| formula | symmetry | system | theory | remark | result |
|---|---|---|---|---|---|
| BaGeMn | P4/nmm | (100)-plane biaxial strain: -3% | r2SCAN+rVV10 | - | total magnetic moment per atom 1.32 μ_B/atom |
| As2Ba4Bi2InTl3 | Cm | - | MACE-MPA-0+D3(BJ) (machine-learned potential) | - | formation energy from the elements -0.61 eV/atom |
| Al5As3Bi3In | P3m1 | - | GGA-PBEsol | without LO-TO splitting | highest phonon wavenumber at q = 0 (without LO–TO splitting) 349 cm-1 |
| Cl2F4InTl | C2/m | - | TASK | - | conduction-band effective mass 0.74 mₑ |
| C4Hf2SiTi | P3m1 | - | vdW-DF-cx | - | calculated minimum vertical band gap 1.013 eV |
| H4PtRb2 | I4/mmm | - | r²SCAN | - | formation energy from the elements -0.48 eV/atom |
| BrI2Li3 | Imm2 | - | GGA-PBEsol | - | εs 5.0 |
| LiTe2V | P63/mmc | (0001)-plane biaxial strain: +1% | HSE | without LO-TO splitting | highest phonon wavenumber at q = 0 (without LO–TO splitting) 341 cm-1 |
| nickel orthogermanate (Ni2GeO4) | Fd-3m | (001)-plane biaxial strain: +2% | PBEsol+DMFT | - | maximum long-time d-shell magnetic moment in the paramagnetic phase 1.878 μ_B; largest instantaneous d-shell moment m_inst 1.911 μ_B |
| Co2WSi3 | P-4m2 | - | r²SCAN | - | lattice constant a 3.846 angstrom; lattice parameter c 5.432 angstrom; mass density 7.977 g/cm^3; mean distance to the closest neighbouring atom 2.351 angstrom |
| TaNb3B3C | Cm | - | N12 | - | N(E) within ~0.4 eV of EF 0.338 states/eV per atom |
| H2I4KRb | I222 | - | r²SCAN | - | mass density 3.588 g/cm^3; mean distance to the closest neighbouring atom 2.374 angstrom; lattice constant a 8.126 angstrom; cell parameter along the b axis 8.127 angstrom; lattice parameter c 8.888 angstrom; mean distance d_avg of the 4 nearest atoms from the K site 3.757 angstrom |
| Al2CsKPb2 | P4mm | fixed CsKIn2Pb2 cell | r²SCAN | - | calculated band gap 0.00 eV |
| La3S6Y | P3m1 | (11-20)-plane biaxial strain: -1% | GGA-PBEsol | without LO-TO splitting | highest phonon wavenumber at q = 0 (without LO–TO splitting) 297 cm-1 |
| ordered Ba0.5Sr0.5F | R-3m | - | r²SCAN | - | formation energy from the elements -3.10 eV/atom |
| Cd2HgS2Se | P1 | - | GLLB-SC | - | calculated minimum vertical band gap 1.504 eV |